Ge–Ge bond cleavage in the SiGe cluster model GeH(SiH3)2-GeH3 by HF2⁻ in aqueous solution (with 3 extra explicit water molecules and 1 M etchant, via a direct route with no adduct, other than the lowest route identified) was studied in PBE0-D3(BJ)/SMD//B3LYP-D4 (remark: this method missed its lab check; ωB97M-V's barriers for Ge and SiGe are far above those from measured etch rates), where its Δ‡G at 25 °C (greatest increase from the reactants or any preceding local minimum) equals 177.4 kJ mol⁻¹.
Within a mean-field microkinetic model on optB88-vdW//rev-vdW-DF2 (worse than guessing on published processes), thermal ALD of Rh on Rh(111) from RhH(PF3)4, then O2, then H2 (doses: 10 Pa for 2 s then 100 Pa for 10 s then 100 Pa for 10 s, with 5 s purges) (remark: this model missed its lab check; unlimited, CVD-like growth from an endless supply of gas) is found to have a net growth per cycle of rhodium at a deposition temperature of 100 °C of 5.1 atoms/nm².